DFT results

crystal & symmetry & theory & result \\
\hline
Ce1 Pu2 S6 Tl3 & C2/m, No. 12 & r2SCAN+rVV10 & conduction-band density-of-states effective mass 4.7 m_e; 300 K effective density of conduction-band states N$_C$ 2.5e+20 cm^-3; ΔE to next CB (same spin) 0.00 eV; spin splitting between the conduction band edges 0.95 eV; DOS effective mass m*$_{DOS}$ (holes) 16 m_e; valence band effective density of states N$_v$ at 300 K 1.6e+21 cm^-3 \\
cesium lithium molybdate (CsLiMoO$_4$) & P6$_3$, No. 173 & DFT-r2SCAN & conduction-band density-of-states effective mass 14 m_e; 300 K effective density of conduction-band states N$_C$ 1.3e+21 cm^-3; ΔE to next CB 0.00 eV; effective mass of a hole (m*$_h$) 9.6 m_e; DOS effective mass m*$_{DOS}$ (holes) 21 m_e; valence band effective density of states N$_v$ at 300 K 2.4e+21 cm^-3 \\